Calculated properties

compound  system  method  remark  result
reaction MoCpN* + H* → MoN* + CpH* on Mo/N-terminated β-Mo2N(001)  -  optB88-vdW//rev-vdW-DF2  this method puts whole depositions too far uphill  energy of reaction with all species adsorbed separately 0.51 eV
Co(CO)2(NO)(a) → Co(CO)2(a) + NO(a), CoSi2(110), Co/Si termination  -  rev-vdW-DF2  this method puts whole depositions too far uphill  energy of reaction with all species adsorbed separately -0.04 eV
Si40O40N18C10H14 model of amorphous SiOCN with 11 at.% hydrogen  reaction Si-O + HBr → Si-Br + H-O of one molecule with one Si-O bond, mean over 3 typical bonds  PBE0-D3(BJ) on r2SCAN+rVV10 geometries  the same calculation in r2SCAN+rVV10 missed its lab check on reaction energies; the glass is a bond-switching model; many such bonds gave no path; at some sites the attacked bond doesn't fully break  reaction energy relative to the gas-phase molecule and the pristine glass (negative = exothermic) 1.49 eV
the reaction SiH3CH3* → CH3* + SiH3* on Si-terminated tetragonal MoSi2(112) precovered with 8.1 Cl per nm²  1.24 nm² cell  rev-vdW-DF2  not checked against measurements; the surface itself rearranges; the layer rearranges into a higher form than its reference, and a lower one may exist; the layer has a lower arrangement that the search missed; may include a further rebuilding of the surface  energy of reaction with all species adsorbed separately 0.91 eV